Calculated properties

| Crystal | Space group | Theory | ε′(633 nm) | Imaginary part of the dielectric function at 633 nm |
|---|---|---|---|---|
| PuBrCl | P3m1 | r2SCAN+rVV10 | 1.5 | 1.6 |
| MgZn2-type TbTc2 | - | r2SCAN | -7.4 | 30 |